Computed values

HSE06-D3(BJ)//r2SCAN+rVV10 gives the reaction O-Mg(C5H5)* + H2O → O-Mg(OH)* + CpH (co-reactant's ligand exchange; following O-H* + MgCp2 → O-Mg(C5H5)* + CpH; the grafted Mg is bonded to two O and one OH of the surface) on hydroxylated HfO2(-111) of the monoclinic phase, with 2.3 terminal and 2.3 bridging OH groups per nm² (1.31 nm² cell) a calculated initial band gap Eg of the thin slab with its surface states of 4.50 eV, a slab HOMO energy vs. vacuum before reaction of -6.25 eV, a slab LUMO energy relative to vacuum before the reaction step of -1.75 eV, a calculated post-reaction bandgap of the thin slab with surface states included and any volatile product desorbed of 5.79 eV, a vacuum-aligned highest occupied eigenvalue of the slab in the final state without any gas-phase product of -7.31 eV and an E_LUMO − E_vac of the slab after reaction, with any gaseous byproduct removed of -1.53 eV.
HSE06-D3(BJ)//r2SCAN+rVV10 gives the etch step SF6(g) → F (on 1 Ga) + SF5 (on 1 N) (SF6 breaking its S-F bond) on bare (10-10) surface of GaN (0.99 nm² cell) a calculated energy gap Eg of the thin slab with its surface states prior to the reaction of 2.82 eV, a slab HOMO energy vs. vacuum before the reaction step of -6.30 eV and a lowest unoccupied level of the slab relative to the vacuum level before reaction of -3.49 eV.
HSE06-D3(BJ)//r2SCAN+rVV10 gives the etch step H2O2(g) → H2O (near the surface, with no covalent bond to it) + O (on the site's own Si and its neighbour Si), with the surface's Si-Si (the named bond) parted (the first reaction of H2O2 near the Si-Si chain bond of (*Si)(*SiH)Si(OH)2; once the site has reacted with 1 H2O) on H/Si(110) at a coverage of one H on every top-layer Si atom (1.25 nm² cell) (remark: its k-points omit Γ, so the gap may be too wide) a calculated energy gap Eg of the thin slab with its surface states prior to the reaction of 2.48 eV, a slab HOMO energy vs. vacuum before the reaction step of -5.43 eV, a lowest unoccupied level of the slab relative to the vacuum level before reaction of -2.95 eV, a calculated transition-state bandgap of the thin slab with surface states of 2.03 eV and a calculated thin-slab band gap including surface states with the products adsorbed of 2.49 eV.
HSE06-D3(BJ)//r2SCAN+rVV10 predicts that the etch step (*N)2(*NH)Si(NH2) + HF(g) → (*N)(*NH)SiF(NH2) + *NH (HF breaking the Si-N back bond (to *N), with a neighbouring group of the surface as the proton's relay) on amorphous Si3N4 with 4.3 NH2 and 4.3 NH per nm² (at the Si that starts bonded to N at 1.71, N at 1.71, N at 1.81 and N at 1.85 Å, whose 1.85 Å bond breaks, 1.16 nm² cell) (remark: its edge-sharing tetrahedra may be unusually reactive; one patch of a glass that a learned potential made; one site of one small amorphous model; the surface is metastable, as it has a lower form) has a calculated thin-slab band gap including surface states with the products adsorbed of 4.52 eV.
HSE06-D3(BJ)//r2SCAN+rVV10 predicts that the etch step (*Ge)(*Si)GeCl2 + HCl(g) → (*Ge)GeCl3 + *SiH (HCl breaking the Ge-Si back bond; once the site has reacted with 1 HCl) on (100) surface of Si0.5Ge0.5 in the 2×1 reconstruction with one Cl at each end of every dimer (at the Ge that starts bonded to Cl at 2.17, Cl at 2.18, Si at 2.41 and Ge at 2.45 Å, whose 2.41 Å bond breaks, 1.22 nm² cell) (remark: includes the strain of a crowded layer; its k-points omit Γ, so the gap may be too wide; one random arrangement of the alloy) has a calculated energy gap Eg of the thin slab with its surface states prior to the reaction of 1.94 eV, a slab HOMO energy vs. vacuum before the reaction step of -6.60 eV, a lowest unoccupied level of the slab relative to the vacuum level before reaction of -4.67 eV, a calculated transition-state bandgap of the thin slab with surface states of 1.13 eV and a calculated thin-slab band gap including surface states with the products adsorbed of 2.08 eV.
r2SCAN+rVV10 gives the etch step *OH + *OH → *O + H2O(g) (H2O forming from OH and a neighbouring OH; once the site has reacted with 2 HBr) on bare wurtzite ZnO(10-10) (1.34 nm² cell) a calculated transition-state bandgap of the thin slab with surface states of 1.25 eV and a calculated Eg (thin slab with surface states, after the step, any gaseous product desorbed) of 1.26 eV.
HSE06-D3(BJ)//r2SCAN+rVV10 predicts that the reaction O-H* + (O)2Zr(NMe2)2* → (O)3Zr(NMe2)* + HNMe2 (later ligand exchange; following O-H* + Zr(NMe2)4 → O-Zr(NMe2)3* + HNMe2 and then O-H* + O-Zr(NMe2)3* → (O)2Zr(NMe2)2* + HNMe2; the grafted Zr is bonded to two O and one OH of the surface) on hydroxylated α-Al2O3(0001), with 15.3 bridging OH per nm² (1.37 nm² cell) has a calculated initial band gap Eg of the thin slab with its surface states of 4.03 eV, a slab HOMO energy vs. vacuum before reaction of -4.96 eV, a slab LUMO energy relative to vacuum before the reaction step of -0.93 eV, a calculated transition-state bandgap of the thin slab with surface states included of 4.36 eV, a calculated post-reaction bandgap of the thin slab with surface states included and any volatile product desorbed of 4.44 eV and a vacuum-aligned highest occupied eigenvalue of the slab in the final state without any gas-phase product of -5.31 eV.
r2SCAN+rVV10 predicts that the etch step (*C)3CH + HF(g) → (*C)2CHF + *CH (HF breaking the C-C back bond) on diamond(111), with one H on each top C atom (0.88 nm² cell) (remark: its k-points omit Γ, so the gap may be too wide) has a calculated energy gap Eg of the thin slab with its surface states prior to the reaction of 3.38 eV, a calculated transition-state bandgap of the thin slab with surface states of 2.56 eV and a calculated thin-slab band gap including surface states with the products adsorbed of 3.39 eV.
HSE06-D3(BJ)//r2SCAN+rVV10 gives the etch step (*Cl)3(*O)(*OH)ZrCl → the surface without it + ZrCl4(g) (ZrCl4 leaving; once the site has reacted with 4 HCl) on bare monoclinic ZrO2(001) (1.07 nm² cell) (remark: the surface is metastable, as it has a lower form) a calculated energy gap Eg of the thin slab with its surface states prior to the reaction of 4.51 eV, a slab HOMO energy vs. vacuum before the reaction step of -8.06 eV, a lowest unoccupied level of the slab relative to the vacuum level before reaction of -3.55 eV, a calculated Eg (thin slab with surface states, after the step, any gaseous product desorbed) of 5.06 eV, a vacuum-aligned highest occupied level of the product slab, free of gaseous products of -6.92 eV and a vacuum-referenced energy of the slab's lowest unoccupied state after reaction and desorption of any volatile product of -1.87 eV.
HSE06-D3(BJ)//r2SCAN+rVV10 predicts that the reaction WF6 → WF5* + F* (dissociative adsorption) on amorphous InGaZnO4 with no terminating surface groups (1.16 nm² cell) (remark: one patch of a glass that a learned potential made; other bonds change too) has a calculated transition-state bandgap of the thin slab with surface states included of 3.01 eV.
HSE06-D3(BJ)//r2SCAN+rVV10 predicts that the etch step (*Ge)SiCl3 → *GeCl + SiCl2(g) (SiCl2 leaving) on H/Ge(111) at a coverage of one H on every top-layer Ge atom (1.25 nm² cell) (remark: its k-points omit Γ, so the gap may be too wide; the saddle covers only part of the step) has a calculated transition-state bandgap of the thin slab with surface states of 1.63 eV.
HSE06-D3(BJ)//r2SCAN+rVV10 gives the etch step (*NH)SiF3 + HCl(g) → *NH2 + SiClF3(g) (HCl breaking the last Si-N back bond) on OH-terminated SiO2(101) (α-cristobalite, single silanols, 4.9 OH nm⁻²) (1.63 nm² cell) (remark: the reference surface relaxed to a lower form; the saddle covers only a later part of the step) a calculated transition-state bandgap of the thin slab with surface states of 6.87 eV.